| crystal | symmetry | system | theory | remark | result |
|---|---|---|---|---|---|
| Pt-Au-Cu compound Pt2AuCu5 | I4/mmm | Zn on the Cu site (ZnCu) (next to 8 Cu and 4 Pt), substitution level 1/20 | vdW-DF2 | - | density of states within about 0.4 eV of the Fermi level 0.344 states/eV per atom |
| Pd7Cu5 | - | (100) film, about 7 Å thick ({10-10} on the underlying hexagonal axes), with Zn for the outermost Cu | LDA | - | work function 5.3 eV |
| Al5As3Se3 | Pm | neutral interstitial As (As_i), pure-element reservoirs, 33-atom supercell | MACE-MPA-0 (machine-learned potential) | - | defect formation energy 1.7 eV |
| sodium calcium tin bromide Na2CaSnBr6 | R3 | Mg on the Na site (MgNa) (site 2 of 2), substitution level 1/6 | PBEsol | - | substitution energy 1.5 eV |
| tungsten indium oxide WInO4 | P21/c | S on the O site (SO) (2-fold site), substitution level 1/16 | HSE06 | doubtful: it includes the strain energy of another functional's geometry | substitution energy 3.6 eV |
| niobium molybdenum arsenide NbMoAs2 | Pc | - | PET-MAD-S 1.6 (machine-learned potential) | - | energy of formation -0.5 eV per atom |
| thorium zirconium titanium oxide ThZrTiO6 | Cm | (010) surface plane, film 5.8 angstroms in thickness | HISS | - | calculated smallest direct gap 5.880 eV |
| potassium cadmium fluoride KCd2F5 | Immm | S on the F site (SF) (3-fold site), substitution level 1/20 | r²SCAN | - | lattice constant a 3.538 Å; lattice constant b 5.704 Å; lattice constant c 11.98 Å; mean distance from the doped site to its 3 nearest neighbours 2.572 Å; change in volume per atom 3.594 % |
| tantalum cobalt phosphide Ta4CoP | P4/mcc | neutral vacant Co site (VCo), 24-site supercell | r²SCAN | - | mean outward shift of the defect site's first shell of neighbours -0.028 Å; largest shift of a host atom 0.068 Å |
| PdF4 | Cmce | sheet, 1 layer | HISS | doubtful | calculated band gap 1.7 eV |
| ordered Cd0.75Zn0.25S0.75Te0.25 | P3m1 | Au on the Zn site (AuZn), substitution level 1/4 | HSEsol | - | calculated gap between filled and empty levels 0.000 eV |
| Sr-Pt-In compound Sr2Pt2In | C2/c | (010) surface plane, film 8.9 angstroms in thickness | PBEsol | - | surface energy 1.0 J/m² |
| Ni3C | R-3c | N substituting for C, 1 in 8 | r²SCAN | - | density of states within about 0.4 eV of the Fermi level 0.595 states/eV per atom |
| CaTi2In3Ga | Fmm2 | - | PBEsol | - | energy of formation -0.3 eV per atom |
| Ca-Zn-Al compound Ca2Zn3Al | Cm | (010) surface plane, film 8.9 angstroms in thickness | HSE06 | - | calculated band gap 0.0 eV |
| In2Te | C2/m | (100) surface, 12.5 Å film | LDA | - | work function 4.2 eV |
| ScNbFeSi2 | C2/m | - | r²SCAN | - | lattice constant a 9.866 Å; lattice constant b 3.763 Å; lattice constant c 9.219 Å; density 5.486 g/cm³; mean distance to the nearest neighbour 2.411 Å; β of the conventional cell 117.9 ° |
| Zr-Ag-In compound Zr2AgIn | P4/mmm | - | PET-MAD-S 1.6 (machine-learned potential) | - | lowest optical phonon at the zone centre (negative if imaginary) 87.50 cm⁻¹ |
| lanthanum tin antimonide La6SnSb | P4/mmm | neutral vacant Sn site (VSn), pure-element reservoirs, 32-atom supercell | HSE06 | doubtful: it includes the strain energy of another functional's geometry | defect formation energy 3.6 eV |
| molybdenum mononitride | P3m1 | Ru on the Mo site (RuMo), substitution level 1/18 | PBEsol | - | substitution energy 1.7 eV |
| Mn-Co-Al compound Mn2CoAl | F-43m | Ru on the Co site (RuCo), substitution level 1/8 | r²SCAN | - | lattice constant a 5.927 Å; mean distance from the doped site to its 8 nearest neighbours 2.617 Å; change in volume per atom 1.067 % |
| W-Al compound WAl3 | C2/m | neutral vacant Al site (VAl) (site 1 of 6), 32-site supercell | HSE03 | - | density of states within about 0.4 eV of the Fermi level 0.281 states/eV per atom |
| La2Cu4GeSbP2 | I212121 | - | HSE06 | - | calculated band gap 0.0 eV |
| potassium lead mercury chloride K2PbHgCl6 | R3 | Ba on the K site (BaK) (site 2 of 2), substitution level 1/6 | r2SCAN+rVV10 | doubtful: it includes the strain energy of another functional's geometry | substitution energy -2.1 eV |
| Sr3NiAl3Ge2 | P31m | neutral Al interstitial, 27-atom cell, from the pure elements | MACE-MPA-0 (machine-learned potential) | - | defect formation energy 0.5 eV |
| ordered Mg0.25Cd0.125Hg0.625S | I-42m | - | r²SCAN | - | hole mass (harmonic mean over directions) 0.274 m_e; energy of mixing from MgCd3S4 and MgHg3S4 in the P-4m2 structure 1.276 meV/atom |
| Fe-Pt-Ni compound FePt3Ni4 | Immm | - | PBEsol | - | longitudinal speed of sound in a polycrystal 5.082 km/s; transverse speed of sound in a polycrystal 2.654 km/s; elastic Debye temperature 381.6 K |
| Ca2LaTaO6 | C2/m | (010) surface, 8.8 Å film | PBEsol | doubtful: the cells may differ in a second way, such as a distortion that only some of them made, so their differences needn't come from the stated change | ionization potential 6.1 eV |
| cubic La2O3 | Ia-3 | neutral La vacancy (site 2 of 2), 40-atom cell, La-rich | r²SCAN | - | defect formation energy 14.0 eV |
| YRh2NiB | P2/m | - | SOGGA | - | density of states within about 0.4 eV of the Fermi level 0.163 states/eV per atom |
| Ta-W compound Ta5W | P4/mmm | (110) surface plane, film 6.9 angstroms in thickness | r2SCAN+SOC | - | work function 4.8 eV |
| In2GaP2Sb(010) surface | Imm2 | film 6.3 angstroms in thickness | mBEEF | doubtful: it includes the strain energy of another functional's geometry | surface energy 0.7 J/m² |